crystal; case; method; remark; result
CF2 on a-HfO2 with 6.7 F per nm²; coverage 0.84 per nm², intact; rev-vdW-DF2//r2SCAN+rVV10; "not checked against measurements; one small patch, and a learned potential made the glass; the surface is metastable, as it has a lower form; at best metastable, as a reacted form is lower in r2SCAN+rVV10; a bond of the surface opens"; adsorption energy, defined as E(adsorbate/surface) − E(surface) − E(free adsorbate) -1.23 eV
HexSH adsorbed on bare Ru(0001); coverage 0.99 per nm², intact; vdW-DF2; "the same calculation in r2SCAN+rVV10 missed its lab check; at best metastable, as a reacted form is lower in r2SCAN+rVV10"; adsorption energy, defined as E(adsorbate/surface) − E(surface) − E(free adsorbate) -1.19 eV
HfCl4 adsorbed on InP(100)-(2×2), ending in P dimers with one H each; coverage 0.72 per nm², intact; r2SCAN+rVV10; not checked against measurements; adsorption energy, defined as E(adsorbate/surface) − E(surface) − E(free adsorbate) -1.24 eV
NH3 on a-SiO2 with 2.1 OSiMe3 and 2.1 OH per nm²; coverage 0.69 per nm², intact; HSE06-D3//r2SCAN+rVV10; "not checked against measurements; distant slab atoms move, so it may depend on the cell's size; one small patch, and a learned potential made the glass; the surface is metastable, as it has a lower form"; adsorption energy, defined as E(adsorbate/surface) − E(surface) − E(free adsorbate) -0.64 eV
SiCl3CH3_ads on molybdenum (110); -; rev-vdW-DF2; this method missed its lab check; "energy of adsorption (negative = exothermic) -0.69 eV; formation energy relative to CH4(g), SiH4(g), HCl(g) and H2(g) -3.07 eV"
N(CH3)3_ads on rhodium (111); -; r2SCAN+rVV10//rev-vdW-DF2; "the same calculation in rev-vdW-DF2 missed its lab check; the slab's lower magnetic state isn't used"; "energy of adsorption (negative = exothermic) -1.60 eV; formation energy taking CH4(g), NH3(g) and H2(g) as reference states 1.36 eV"
AlEt3 adsorbed on Ge(100)-(2×1), with one Cl on each dimer atom; coverage 0.78 per nm², intact; ωB97M-V//r2SCAN+rVV10; "not checked against measurements; counts from the monomer, though the vapour can be largely dimers; at best metastable, as a reacted form is lower in r2SCAN+rVV10"; adsorption energy, defined as E(adsorbate/surface) − E(surface) − E(free adsorbate) -0.61 eV
cyclo-CH2CH2CH2CHCH adsorbed on Cu(111); -; rev-vdW-DF2; this method missed its lab check; "energy of adsorption (negative = exothermic) -0.59 eV; formation energy referenced to gas-phase CH4 and H2 4.22 eV"
EtOH adsorbed on bare bixbyite Y2O3(111); coverage 0.52 per nm², intact; HSE06-D3//r2SCAN+rVV10; at best metastable, as a reacted form is lower in r2SCAN+rVV10; adsorption energy, defined as E(adsorbate/surface) − E(surface) − E(free adsorbate) -1.34 eV
atomic H adsorbed on fluorinated anatase TiO2(101), with 5.2 terminal F and 5.2 bridging F per nm²; coverage 0.86 per nm²; r2SCAN+rVV10; "not checked against measurements; a self-trapped state could be lower; the gap nearly closes, so it's sensitive to the cell and method"; "adsorption energy, defined as E(adsorbate/surface) − E(surface) − E(free adsorbate) -2.23 eV; adsorption energy relative to ½ H2 0.11 eV"
MoO2Cl2 adsorbed on the chlorine-terminated Si0.5Ge0.5(100) surface with a (2×1) dimer reconstruction and a single Cl on each dimer atom; coverage 0.82 per nm², intact; HSE06-D3//r2SCAN+rVV10; "not checked against measurements; one random arrangement of the alloy; at best metastable, as a reacted form is lower in r2SCAN+rVV10"; adsorption energy, defined as E(adsorbate/surface) − E(surface) − E(free adsorbate) -0.48 eV
SiMe3(OEt) adsorbed on bare θ-TaN(0001), ending in Ta; coverage 1.12 per nm², intact; rev-vdW-DF2; "the same calculation in r2SCAN+rVV10 missed its lab check; the surface is metastable, as it has a lower form; at best metastable, as a reacted form is lower in r2SCAN+rVV10"; adsorption energy, defined as E(adsorbate/surface) − E(surface) − E(free adsorbate) -0.83 eV
HNMe2 adsorbed on bare α-Al2O3(0001); coverage 0.73 per nm², intact; RPA+rSE@PBEsol//r2SCAN+rVV10; -; adsorption energy, defined as E(adsorbate/surface) − E(surface) − E(free adsorbate) -2.17 eV
surface-bound CH3Br on silicon-terminated Mo3Si(110); -; r2SCAN+rVV10//rev-vdW-DF2; the same calculation in rev-vdW-DF2 missed its lab check; "energy of adsorption (negative = exothermic) -0.64 eV; formation energy taking CH4(g), HBr(g) and H2(g) as reference states 0.20 eV"
CO on Si-terminated tetragonal MoSi2(112) in the presence of preadsorbed oxygen (12.1 × 10¹⁴ atoms/cm²); 1.24 nm² cell; optB88-vdW//rev-vdW-DF2; "the same calculation in rev-vdW-DF2 missed its lab check on clean surfaces; the surface itself rearranges; the layer has a lower arrangement that the search missed; may include a further rebuilding of the surface"; "energy of adsorption (negative = exothermic) -0.72 eV; change in adsorption energy relative to the clean surface (positive = weaker binding) 0.02 eV"
CF2 on a fluorinated β-Ga2O3(010) slab with 2.9 terminal and 8.7 bridging F per square nanometre; coverage 0.73 per nm², intact; rev-vdW-DF2//r2SCAN+rVV10; "not checked against measurements; the surface is metastable, as it has a lower form; a bond of the surface opens"; adsorption energy, defined as E(adsorbate/surface) − E(surface) − E(free adsorbate) -1.70 eV
CH3OH adsorbed on Ir(211) precovered with 1.6 hfac per nm²; 1.82 nm² cell, hfac: hexafluoroacetylacetonate; RPBE//rev-vdW-DF2; the same calculation in rev-vdW-DF2 missed its lab check on clean surfaces; energy of adsorption (negative = exothermic) -0.76 eV
TiCl4 adsorbate on a clean Cu2O(111) substrate; coverage 0.81 per nm², intact; rev-vdW-DF2//r2SCAN+rVV10; "not checked against measurements; distant slab atoms move, so it may depend on the cell's size; the surface is metastable, as it has a lower form"; adsorption energy, defined as E(adsorbate/surface) − E(surface) − E(free adsorbate) -2.71 eV
HCl(ads) on (Al,Ni)-terminated NiAl(110) with O preadsorbed at 8.5 nm⁻²; 0.94 nm² cell; optB88-vdW//rev-vdW-DF2; the same calculation in rev-vdW-DF2 missed its lab check on clean surfaces; "energy of adsorption (negative = exothermic) -0.33 eV; change in adsorption energy relative to the clean surface (positive = weaker binding) -0.06 eV"
AlH3(N(CH3)3) adsorbed on Al/Co-terminated CoAl(110); -; optB88-vdW//rev-vdW-DF2; the same calculation in rev-vdW-DF2 missed its lab check; "energy of adsorption (negative = exothermic) -3.29 eV; formation energy referenced to solid Al and gas-phase CH4, NH3 and H2 -0.90 eV"
atomic Zn adsorbed on Ni(111); -; r2SCAN+rVV10//rev-vdW-DF2; the same calculation in rev-vdW-DF2 missed its lab check; "energy of adsorption (negative = exothermic) -1.83 eV; ΔE_form vs. Zn(s) -0.15 eV"
acetylacetone (enol) adsorbed on β-Si3N4(0001) with 6.0 F and 6.0 NH per nm²; coverage 0.67 per nm², intact; RPA@PBEsol//r2SCAN+rVV10; not checked against measurements; adsorption energy, defined as E(adsorbate/surface) − E(surface) − E(free adsorbate) -0.47 eV
HfI4 adsorbed on the clean, buckled-dimer Si(100)-p(2×2) surface; coverage 0.85 per nm², intact; ωB97M-V//r2SCAN+rVV10; the same calculation in r2SCAN+rVV10 missed its lab check; adsorption energy, defined as E(adsorbate/surface) − E(surface) − E(free adsorbate) -2.43 eV
C2H4 adsorbed on Al-terminated γ-TiAl(110); -; rev-vdW-DF2; this method missed its lab check; "energy of adsorption (negative = exothermic) -0.31 eV; formation energy referenced to gas-phase CH4 and H2 2.05 eV"
AsH3 adsorbed on AlN(0001), with NH2 on three in four of the top Al atoms and NH3 on the rest; coverage 1.00 per nm², intact; r2SCAN+rVV10; "not checked against measurements; the slab has an unscreened polarization field"; adsorption energy, defined as E(adsorbate/surface) − E(surface) − E(free adsorbate) -0.23 eV
SiCl3N(C(CH3)(NCH3))(CH3) adsorbed on Si-terminated CoSi2(111); -; RPBE//rev-vdW-DF2; "the same calculation in rev-vdW-DF2 missed its lab check; a lower, chelated state may have been missed"; "energy of adsorption (negative = exothermic) 1.33 eV; formation energy referenced to gas-phase CH4, NH3, SiH4, HCl and H2 4.27 eV"
surface-bound HCl on silicon-terminated TaSi2(10-12); -; r2SCAN+rVV10//rev-vdW-DF2; the same calculation in rev-vdW-DF2 missed its lab check; energy of adsorption (negative = exothermic) -0.24 eV
TiF4/monolayer MoS2, freestanding; coverage 0.72 per nm², intact; HSE06-D3//r2SCAN+rVV10; not checked against measurements; adsorption energy, defined as E(adsorbate/surface) − E(surface) − E(free adsorbate) -0.47 eV
SiCl4 adsorbed on hydroxylated monoclinic ZrO2(-111), with 2.3 terminal OH, 2.3 bridging OH and 2.3 H2O per nm²; coverage 0.75 per nm², intact; rev-vdW-DF2//r2SCAN+rVV10; "not checked against measurements; at best metastable, as a reacted form is lower in r2SCAN+rVV10; a bond of the surface opens"; adsorption energy, defined as E(adsorbate/surface) − E(surface) − E(free adsorbate) -1.13 eV
CH3C(CH2)CH3 adsorbed on Al-terminated RuAl(100) precovered with 1.9 tmm per nm²; 1.07 nm² cell, tmm: trimethylenemethane; optB88-vdW//rev-vdW-DF2; the same calculation in rev-vdW-DF2 missed its lab check on clean surfaces; "energy of adsorption (negative = exothermic) -0.85 eV; change in adsorption energy relative to the clean surface (positive = weaker binding) 0.07 eV"
CO adsorbed on Al-terminated θ-CuAl2(001); -; rev-vdW-DF2; this method missed its lab check; "energy of adsorption (negative = exothermic) -0.82 eV; formation energy taking CH4(g), H2O(g) and H2(g) as reference states 1.93 eV"
CH2CHI_ads on platinum (111); -; rev-vdW-DF2; this method missed its lab check; "energy of adsorption (negative = exothermic) -2.21 eV; formation energy taking CH4(g), HI(g) and H2(g) as reference states 0.66 eV"